How well do first-principles methods describe BaOs4P12 skutterudite?

Band gap. In the lab it is 0 eV (filled skutterudite, a metal, no gap). Calculations give 0.00 eV with DFT-PBE.